PBE predicts that AlGaAsSb (space group R3m, No. 160) (at p = 1 GPa) has a volume of 26 Å³ per atom.